First-principles data

Pt₄ZnIn₂Ga (Fmm2); r²SCAN (remark: doubtful: the cell and its end members may not have kept one structure); excess enthalpy over a mechanical mixture of I4/mmm Pt₄Zn₃Ga and I4/mmm Pt₄In₃Ga: 34.6 meV atom⁻¹